First-principles data

Compound & Symmetry & Theory & Worst-axis resistivity scaling figure of merit ρ$_{0}$ × λ [×10⁻¹⁶ Ω m²] \\
\hline
Ag$_{2}$AuSiSe$_{4}$ & #121 & r2SCAN+rVV10 & 43.2 \\